Computed values

## potassium tantalate (No. 221), shear strain of +3.6% between the [110] and [001] directions
GGA-PBEsol results
mean distance to the nearest neighbour: 2.151 Å
shortest distance from O to its first shell of neighbours: 1.993 Å
longest distance from O to its first shell of neighbours: 1.993 Å

## WAg3 (Pmmm)
PET-OMAD-S (machine-learned potential) results
bulk modulus: 160 GPa